Calculated properties

crystal	symmetry	case	functional	remark	substitution energy [eV]
Hg2Cd2S3Te	Pm, #6	gallium replacing mercury (next to 3 S and 1 Te), 1 out of 8	GGA-PBEsol	doubtful	-0.2
Hg4CdTe5	Cm, #8	gallium replacing mercury (site 2 of 2), 1 out of 12	HSE	doubtful	0.3